Calculated properties

| Formula | Case | Method | Net spin on all the Hf atoms [electrons] | Net spin on all the La atoms [electrons] | Net spin on all the O atoms [electrons] | Net spin on all the Zr atoms [electrons] |
|---|---|---|---|---|---|---|
| m-HfO$_{2}$ | (La$_\text{Hf}$–Zr$_\text{Hf}$) defect complex, defect charge +2, electron spin 3/2, point symmetry ~C1 | HSE06 hybrid DFT | -0.08 | 0.04 | 3.07 | -0.03 |